Simulation summary

HSE06 run on Bi2TaVO8 (P2/c, #13), (2+2) SL finished: density = 7.179 g/cm³, mean distance to the nearest neighbour = 1.872 Å, lattice constant a = 6.168 Å, lattice constant b = 10.42 Å, lattice constant c = 6.189 Å, β of the conventional cell = 115.2 °
BEEF-vdW run on Sc4CoZnAl2 (R-3m) (remark: doubtful: it includes the strain energy of another functional's geometry) finished: formation energy = -0.39 eV per atom
LDA run on TiFeIrGa (F-43m) finished: theoretical band gap = 0.00 eV
HSE06 run on MgZnPN3 (Cm, #8), (1+1) SL finished: density = 4.240 g/cm³, mean distance to the nearest neighbour = 1.762 Å, lattice constant a = 5.534 Å, lattice constant b = 9.520 Å, lattice constant c = 4.837 Å, β of the conventional cell = 90.32 °